- chalcopyrite MgSiAs2 (I-42d), Cl substituting for As, 3.12% Cl: HSE06 (remark: doubtful: the cell's symmetry or starting geometry may have kept it from a lower structure) average of the 4 shortest interatomic distances from the doping site 2.705 Å, volumetric strain based on volume per atom 0.950 %
- ordered Mg0.5Cd0.5S (R3m, #160): r2SCAN theoretical E_gap 2.2 eV
- Al5NP3As(010) (Imm2, #44), 3.8 Å film: r2SCAN conduction band minimum below the vacuum level 3.8 eV
- ordered In0.8Ga0.2Te(001) (Immm, #71), 10.8 Å film: PBEsol N(E) within ~0.2 eV of E_F 0.424 states/eV per atom
- FePt5Ni6 (Immm, #71): r2SCAN magnetic moment per atom 0.8 μB per atom
- ZrSiS (P4/nmm, #129), silicon-site antimony (Sb_Si), 1 in 8: r2SCAN cell parameter a 3.601 Å, c 8.104 Å, average of the 8 shortest interatomic distances from the doping site 2.775 Å, volumetric strain based on volume per atom 2.429 %
- Pt3In2 (P63/mmc), Al substituting for In (site 1 of 3), 1 in 16: r2SCAN (remark: doubtful) N(E) within ~0.4 eV of E_F 0.206 states/eV per atom
- WAu5Zn2 (Fmmm): TM N(E) within ~0.4 eV of E_F 0.460 states/eV per atom
- YScGa, (100)-oriented film, about 8 Å thick (on the ordered crystal's own axes), with In for the outermost Ga: r2SCAN N(E) within ~0.2 eV of E_F 1.499 states/eV per atom
- ScGa11Ge6O30 (P1, #1): r2SCAN (remark: doubtful) directionally averaged hole effective mass (harmonic mean) 2.123 m₀
- PtV2Te6, free-standing 2D crystal: r2SCAN work function φ 5.1 eV
- AgBiW2O8 (I-4), neutral H interstitial, 24-atom cell: LDA net magnetic moment of the simulation cell (spin only) 0.999 Bohr magnetons, max. atomic spin moment m_s 0.667 Bohr magnetons
- CaHf2Ir2(100) (I4/mmm, #139), 4.4 Å film: r2SCAN ⟨d_NN⟩ 2.580 Å, vertical distance between the film's topmost and bottommost nuclei 2.311 Å, shortest interatomic contact 2.460 Å
- In2Se5 (I4/m): BLYP+D3 directionally averaged hole effective mass (harmonic mean) 0.697 m₀
- TiIr (Cmcm), (010) surface, 8.2 Å film: HSE06 (remark: doubtful: the cells may differ in a second way, such as a distortion that only some of them made, so their differences needn't come from the stated change) N(E) within ~0.4 eV of E_F 0.616 states/eV per atom
- Ti4VGe3(101) (I4/mcm, #140), 4.4 Å film: r2SCAN surface energy per unit area 1.9 J m⁻²
- Y6PdBi2(10-10) (P-62m, #189), 7.2 Å film: SOGGA work function φ 3.1 eV
- ScMo2Al4 (I4/mmm, #139), neutral vacant molybdenum site (Va_Mo), 28-atom cell: AM05 N(E) within ~0.4 eV of E_F 0.496 states/eV per atom
- Ba2Sr2Cu (P4/mmm), Au substituting for Cu, 12.5% Au: r2SCAN N(E) within ~0.4 eV of E_F 1.032 states/eV per atom
- Sr2RhPtN (P4/mmm, #123), nitrogen-site phosphorus (P_N), 1 in 6: MACE-MPA-0 (machine-learned potential) substitution energy E_sub 0.4 eV
- ordered Hf0.5Zr1.5S3 (C2/m, #12): r2SCAN shortest interatomic contact 2.527 Å
- MnAl3 (I4/mmm, #139), aluminum-site zinc (Zn_Al) (site 1 of 2), 1 in 27: r2SCAN (remark: doubtful: the average over energy may be far from the value at the Fermi level itself, and can even change the other way) N(E) within ~0.4 eV of E_F 0.261 states/eV per atom, near-E_F spin polarization 22.72 %
- AgCuNiSn (R-3m), neutral Ni vacancy, 32-atom cell: v2-sregTM N(E) within ~0.4 eV of E_F 0.408 states/eV per atom
- Mg2PdSn2(001) (I4_1/amd, #141), 9.8 Å film: HSE06 (remark: doubtful) work function φ 4.0 eV
- CrP(100) (I4_1md, #109), 7.5 Å film: PBEsol+DMFT theoretical E_gap 0.0 eV
- CeU3B3C5 (Pmm2, #25): PBEsol (remark: doubtful: the cell and its end members may not have kept one structure) energy relative to the composition-weighted average of U4B3C5 and Ce4B3C5 in their Pmm2 forms 11.09 meV/atom
- Rb2PtAs2(100) (Cmcm, #63), 13.2 Å film: HLE16 theoretical lowest direct band-gap energy E_dir 0.901 eV
- Mo4ReS9Te (Cm, #8): rVV10 cell volume per atom 19 Å³/atom
- RuCu4Al2 (I4mm, #107): PBEsol N(E) within ~0.4 eV of E_F 0.673 states/eV per atom
- V8Au(110) (I4/mmm, #139), 12.5 Å film: HISS theoretical E_gap 0.0 eV
- NbGe, (001) film, about 10 Å thick, with Ta for the outermost Nb: HSE12s N(E) within ~0.2 eV of E_F 0.326 states/eV per atom
- Pt4Ag(10-11) (R-3m, #166), 4.8 Å film: BEEF-vdW N(E) within ~0.2 eV of E_F 1.382 states/eV per atom